{"compound": "wurtzite Ga0.67Sc0.33N(0001) film sandwiched between two Al(111) electrodes under short-circuit boundary conditions", "system": "8 cation planes thick, ordered alloy with zigzag chains of the rarer cation, fcc Al strained to fit the film, single domain, at the interface that the polarization points away from", "method": "r²SCAN+rVV10", "remark": "not checked against measurements; an electrode reconstructed; an interface reacted", "surface density of contacts between the film's Sc and the electrode's Al [per nm²]": 14.1, "shortest Sc(film)–Al(electrode) distance [Å]": 2.86, "average Sc(film)–Al(electrode) bond length [Å]": 3.15}
{"compound": "a shorted capacitor of wurtzite Al0.67Sc0.33N (0001) between Al(111) electrodes", "system": "8 cation planes thick, ordered alloy with zigzag chains of the rarer cation, fcc Al strained to fit the film, abrupt single-domain model, with 1 N removed and 1 O added for each outermost cation at its top interface, polarized away from the top interface, at the interface that the polarization points away from", "method": "r²SCAN+rVV10", "remark": "not checked against measurements", "surface density of contacts between the film's Sc and the electrode's Al [per nm²]": 7.2, "shortest Sc(film)–Al(electrode) distance [Å]": 3.05, "average Sc(film)–Al(electrode) bond length [Å]": 3.17}